Calculated properties

HSE06 predicts that N on O's site in HfZrO4 in Pc (polar orthorhombic phase, Hf and Zr in alternate (001) planes, charge 0, spin 1/2, on the O site with 2 Hf and 1 Zr at a mean 2.11 Å, about C1 symmetry, nucleus: Zr with 6 O at 2.04 to 2.29 Å and 1 N at 2.20 Å, 2.2 Å from the atom with the most spin) (remark: this charge is never the stable one) has a quadrupole coupling eQVzz/h of ⁹¹Zr of 15.6 MHz, a field-gradient asymmetry η of 0.85, a net spin on the atom (in its Voronoi cell) of -0.007 electrons, a net s spin on the atom (in its PAW sphere) of -0.003 electrons, a net d spin on the atom (in its PAW sphere) of -0.007 electrons and a net f spin on the atom (in its PAW sphere) of 0.001 electrons. rev-vdW-DF2 predicts that the decomposition COOH* → CO2* + H* over Ni-terminated δ-Ni2Si(100), indexed with b < a < c (remark: this method missed its lab check) has an activation barrier from the adsorbed reactant of 1.18 eV.